First-principles data

Formula & Case & Method & Remark & Result \\
\hline
neutral Sc atom interacting with a neutral Sr atom in vacuum & lowest electronic state found, classical scattering, repulsive part of the potential, Sr projectile on a stationary Sc target, lab-frame energy & scalar-relativistic r²SCAN & not checked against measurements & S_n(E = 295 eV) 566 eV Å²; S_n(E = 885 eV) 1010 eV Å²; S_n(E = 2949 eV) 1690 eV Å²; S_n(E = 8847 eV) 2440 eV Å² \\
neutral V atom interacting with a neutral Ru atom in vacuum & lowest electronic state found, classical scattering, repulsive part of the potential, Ru projectile on a stationary V target, lab-frame energy & scalar-relativistic r²SCAN & not checked against measurements & S_n(E = 298 eV) 470 eV Å²; S_n(E = 895 eV) 930 eV Å²; S_n(E = 2984 eV) 1790 eV Å²; S_n(E = 8952 eV) 2780 eV Å² \\
neutral I atom interacting with a neutral Pt atom in vacuum & lowest electronic state found, classical scattering, repulsive part of the potential, Pt projectile on a stationary I target, lab-frame energy & scalar-relativistic r²SCAN & not checked against measurements & S_n(E = 254 eV) 692 eV Å²; S_n(E = 761 eV) 1400 eV Å²; S_n(E = 2537 eV) 2710 eV Å²; S_n(E = 7612 eV) 4580 eV Å² \\
neutral He atom interacting with a neutral Be atom in vacuum & lowest electronic state found, classical scattering, repulsive part of the potential, He projectile on a stationary Be target, lab-frame energy & scalar-relativistic r²SCAN & not checked against measurements & S_n(E = 144 eV) 33.5 eV Å²; S_n(E = 433 eV) 34.5 eV Å²; S_n(E = 1444 eV) 25.9 eV Å² \\
neutral As atom interacting with a neutral La atom in vacuum & lowest electronic state found, classical scattering, repulsive part of the potential, La projectile on a stationary As target, lab-frame energy & scalar-relativistic r²SCAN & not checked against measurements & S_n(E = 285 eV) 676 eV Å²; S_n(E = 856 eV) 1250 eV Å²; S_n(E = 2854 eV) 2280 eV Å²; S_n(E = 8562 eV) 3590 eV Å² \\
neutral O atom interacting with a neutral K atom in vacuum & lowest electronic state found, classical scattering, repulsive part of the potential, O projectile on a stationary K target, lab-frame energy & scalar-relativistic r²SCAN & not checked against measurements & S_n(E = 141 eV) 120 eV Å²; S_n(E = 423 eV) 213 eV Å²; S_n(E = 1409 eV) 317 eV Å²; S_n(E = 4228 eV) 377 eV Å² \\
neutral Al atom interacting with a neutral S atom in vacuum & lowest electronic state found, classical scattering, repulsive part of the potential, S projectile on a stationary Al target, lab-frame energy & scalar-relativistic r²SCAN & not checked against measurements & S_n(E = 219 eV) 311 eV Å²; S_n(E = 656 eV) 491 eV Å²; S_n(E = 2188 eV) 757 eV Å²; S_n(E = 6565 eV) 912 eV Å² \\
an isolated pair of neutral Ag and I atoms & lowest electronic state found, classical scattering by the repulsive part of the potential, Ag striking I at rest, by laboratory energy & scalar-relativistic r²SCAN & not checked against measurements & S_n(E = 185 eV) 494 eV Å²; S_n(E = 555 eV) 983 eV Å²; S_n(E = 1850 eV) 1870 eV Å²; S_n(E = 5550 eV) 3030 eV Å² \\